Task: estimate the rev-vdW-DF2//r2SCAN+rVV10 result for the reaction BuCCH → C6H9* + H* (by C-H scission, opening one of the surface's Si-O bonds; BuCCH = 1-hexyne) on methylated a-SiO2 (SiOCH model) with 2.8 Si-CH3 and 1.4 OH per nm² (1.45 nm² periodic slab model) (remark: r2SCAN+rVV10 missed its lab check on barriers; one patch of a glass that a learned potential made; the slab may have a lower form).
Answer: activation energy Ea referenced to the adsorbed state 2.40 eV and apparent activation energy relative to the separated reactants 1.67 eV

Q: What does r2SCAN+rVV10 give for SiH(NMe2)3 adsorbed on hydroxylated monoclinic HfO2(-111), with 2.3 terminal OH, 2.3 bridging OH and 2.3 H2O per nm² (molecularly adsorbed at 0.76 per nm²)?
A: The Bader charge on the adsorbate (net, positive for electron loss) is 0.08 e and the E_vac(after adsorption) − E_vac(before adsorption) is -0.56 eV.

Task: estimate the RPBE//r2SCAN+rVV10 result for 1,3-dimethylimidazol-2-ylidene adsorbed on bare W(110) surface (1.13 nm² periodic slab model) (remark: not checked against measurements).
Answer: E_ads of the molecule (negative = bound) -1.88 eV

Q: What does r2SCAN+rVV10 give for the etch step (*Ge)2(*GeH)SiH + H(g) → (*Ge)(*GeH)SiH2 + *Ge• (H• breaking the Si-Ge back bond, from the Si side; Ge in place of three of the site's Si neighbours) on mono-H-terminated Si(100)-(2×1) (one H bonded to each dimer atom) (in-plane supercell area: 1.18 nm2) (remark: this method missed its lab check on barriers; no saddle was found; semilocal DFT tends to lower or remove radicals' barriers)?
A: The activation energy from the initial state is 0.00 eV.